Simulation summary

When YGe (Pnma) is calculated with DFT (PBEsol), the mean E$_{vac}$ for a set of vacancies is 2.07 eV.
When Pt$_{3}$AuSb$_{8}$ (R$\bar{3}$) is calculated with r2SCAN+rVV10, the mean E$_{vac}$ for a set of vacancies is 1.87 eV.
We ran DFT (r2SCAN) on La$_{6}$AgSb$_{5}$ (Cmcm) and found that its mean E$_{vac}$ for a set of vacancies is 1.25 eV.
We ran DFT (r2SCAN) on ScTiSi (P4/nmm) and found that its mean E$_{vac}$ for a set of vacancies is 2.49 eV.
We ran DFT (r2SCAN) on LaNiIr (Imma) and found that its mean E$_{vac}$ for a set of vacancies is 1.11 eV.
When Ho$_{3}$Tl$_{4}$ (R$\bar{3}$) is calculated with DFT (r2SCAN), the mean E$_{vac}$ for a set of vacancies is 0.45 eV.
When CaTh$_{4}$Ge$_{5}$ (I4/m) is calculated with DFT (r2SCAN), the mean E$_{vac}$ for a set of vacancies is 1.44 eV.
When ThGe (P6$_{3}$/mmc) is calculated with DFT (r2SCAN), the mean E$_{vac}$ for a set of vacancies is 2.99 eV.
We ran DFT (r2SCAN) on LaRuSi (P4/nmm) and found that its mean E$_{vac}$ for a set of vacancies is 2.27 eV.
When ordered SrGa$_{0.5}$Al$_{0.5}$ (R3m) is calculated with r2SCAN+rVV10, the mean E$_{vac}$ for a set of vacancies is 1.84 eV.
We ran DFT (r2SCAN) on LaNi$_{2}$Al$_{3}$ (P6/mmm) and found that its mean E$_{vac}$ for a set of vacancies is 1.79 eV.
We ran DFT (r2SCAN) on Ho$_{5}$Th$_{3}$Ir$_{2}$Al$_{2}$ (F$\bar{4}$3m) and found that its mean E$_{vac}$ for a set of vacancies is 1.58 eV.
We ran DFT (r2SCAN) on V$_{4}$Mn$_{5}$Co (C2/m) and found that its mean E$_{vac}$ for a set of vacancies is 2.63 eV.
We ran DFT (r2SCAN) on V$_{3}$Mn$_{4}$Co (Im$\bar{3}$m) and found that its mean E$_{vac}$ for a set of vacancies is 2.74 eV.
When Ni$_{7}$Si$_{2}$ (P$\bar{3}$1m) is calculated with DFT (r2SCAN), the mean E$_{vac}$ for a set of vacancies is 1.27 eV.
We ran DFT (r2SCAN) on Ho$_{4}$IrAl (F$\bar{4}$3m) and found that its mean E$_{vac}$ for a set of vacancies is 1.60 eV.
We ran DFT (r2SCAN) on Sc$_{2}$WAl$_{3}$ (P4$_{3}$32) and found that its mean E$_{vac}$ for a set of vacancies is 1.18 eV.
When Ta$_{2}$NiAl$_{3}$ (P6$_{3}$/mmc) is calculated with DFT (r2SCAN), the mean E$_{vac}$ for a set of vacancies is 2.86 eV.
When La$_{8}$Ru$_{3}$Si$_{12}$ (P$\bar{6}$m2) is calculated with DFT (r2SCAN), the mean E$_{vac}$ for a set of vacancies is 1.76 eV.
When ScZrCo2Si2 (P-62m) is calculated with DFT (r2SCAN), the mean E$_{vac}$ for a set of vacancies is 2.18 eV.
When FeCo$_{2}$Ga$_{4}$ (I4/mmm) is calculated with DFT (r2SCAN), the mean E$_{vac}$ for a set of vacancies is 0.40 eV.
When Co$_{2}$WAl (Fm$\bar{3}$m) is calculated with DFT (r2SCAN), the mean E$_{vac}$ for a set of vacancies is 1.45 eV.
We ran DFT (PBEsol) on Dy$_{5}$Sc$_{3}$Ir$_{2}$In$_{2}$ (F$\bar{4}$3m) and found that its mean E$_{vac}$ for a set of vacancies is 1.95 eV.
When Hf3RuSi3 (Cmcm) is calculated with DFT (r2SCAN), the mean E$_{vac}$ for a set of vacancies is 2.46 eV.
When Sc$_{2}$Fe$_{3}$Co (R$\bar{3}$m) is calculated with DFT (r2SCAN), the mean E$_{vac}$ for a set of vacancies is 3.01 eV.
When YZrGe$_{2}$ (Pmn2$_{1}$) is calculated with DFT (r2SCAN), the mean E$_{vac}$ for a set of vacancies is 1.87 eV.
When orthorhombic NiSi (Pnma) is calculated with DFT (r2SCAN), the mean E$_{vac}$ for a set of vacancies is 1.41 eV.
We ran DFT (r2SCAN) on TiTa$_{3}$Si$_{2}$ (F222) and found that its mean E$_{vac}$ for a set of vacancies is 2.79 eV.
When ScMgNb$_{2}$Al$_{3}$ (P$\bar{6}$m2) is calculated with DFT (r2SCAN), the mean E$_{vac}$ for a set of vacancies is 2.12 eV.
When Zr$_{2}$Co$_{3}$Al (P6$_{3}$/mmc) is calculated with DFT (r2SCAN), the mean E$_{vac}$ for a set of vacancies is 1.91 eV.
When Zr$_{2}$IrAl$_{3}$ (P6$_{3}$/mmc) is calculated with DFT (r2SCAN), the mean E$_{vac}$ for a set of vacancies is 2.27 eV.
When LiY$_{4}$AlSi$_{2}$ (I4/mcm) is calculated with DFT (PBEsol), the mean E$_{vac}$ for a set of vacancies is 2.10 eV.